DFT results

| crystal | system | theory | remark | ΔE_ads (negative means binding) [eV] |
|---|---|---|---|---|
| HF/α-quartz SiO₂(0001), geminal silanol density 9.7 nm⁻² | molecular adsorption, coverage 0.70 nm⁻² | r2SCAN+rVV10 | this method missed its lab check | -0.58 |
| W(CO)6 adsorbed on Si(100)-(2×1), with one OH and one H on each dimer, and every OH on the same side of the row | coverage 0.85 per nm², intact | ωB97M-V//r2SCAN+rVV10 | not checked against measurements | -0.57 |
| GeH₄ adsorbed on the amorphous Al₂O₃ surface carrying 7.2 OH per square nanometre | molecular adsorption, coverage 0.90 nm⁻² | RPBE-D3//r2SCAN+rVV10 | not checked against measurements; one small patch, and a learned potential made the glass; the surface is metastable, as it has a lower form | -0.37 |
| HfCp2Me2 adsorbed on amorphous HfO2 with 6.7 OH per nm² | coverage 0.84 per nm², intact | r2SCAN+rVV10 | not checked against measurements; one small patch, and a learned potential made the glass | -1.22 |